Simulation summary

When the reaction PH2* → PH* + H* (decomposition of an adsorbed fragment; the group's H moves to a surface Si atom that is two bonds from its site, and its P atom bonds to a surface Ge atom that is two bonds from its site) at the two atoms of one dimer (Si-PH2 and Si-H) on otherwise clean Si$_{0.5}$Ge$_{0.5}$(001)-(2×1) strained to the Si lattice constant (−2.0%) (slab model with a 2.36 nm² lateral cell) is calculated with RPBE//r2SCAN+rVV10 (remark: r2SCAN+rVV10 missed its lab check on barriers; a state with two lone dangling bonds may have a lower, spin-polarized form; one random arrangement of the alloy; the reference surface relaxed to a lower form), the E$_a$ is 1.02 eV and the backward reaction barrier is 0.48 eV.

When the etch step (*Si)2(*SiH)Si(OH) + H2O(g) → (*Si)2Si(OH)2 + *SiH2 (H2O breaking the Si-Si dimer bond) on half-OH, half-H terminated Si(100)-(2×1) surface (one of each per dimer, every OH on the same side of the row) (periodic surface cell, 1.18 nm² in area) is calculated with RPBE//r2SCAN+rVV10 (remark: r2SCAN+rVV10 missed its lab check on barriers), the intrinsic activation energy (relative to the adsorbed reactant) is 1.72 eV, the energy of the transition state relative to the isolated reactants is 1.41 eV and the backward reaction barrier is 1.70 eV.

When the etch step (*O)SiF3 + CF2(g) → SiF3-CF2-*O (CF2 inserting into the Si-O back bond; once the site has reacted with 1 HF) on hydroxylated (0001) surface of α-quartz SiO$_2$ with 9.7 geminal silanol groups nm⁻² (periodic surface cell, 1.44 nm² in area) is calculated with rev-vdW-DF2//r2SCAN+rVV10 (remark: r2SCAN+rVV10 missed its lab check on barriers; a higher saddle may lie on the way), the intrinsic activation energy (relative to the adsorbed reactant) is 1.44 eV, the energy of the transition state relative to the isolated reactants is 1.09 eV and the backward reaction barrier is 1.68 eV.

When the reaction OH* + aniline → NHPh* + H2O (surface group's replacement) on hydroxylated monoclinic HfO2(-111), with 2.3 terminal OH and 2.3 bridging OH per nm² (1.31 nm² cell) is calculated with ωB97M-V//r2SCAN+rVV10 (remark: not checked against measurements; a higher saddle may lie on the way; the barrier may be largely the molecule's release from another site), the activation barrier from the adsorbed state is 1.17 eV, the apparent activation energy (TS relative to the separated reactants) is -0.50 eV, the activation energy of the reverse reaction starting from the adsorbed products is 0.46 eV and the effective energy barrier including the desorption step (largest climb from any state to any later state) is 1.83 eV.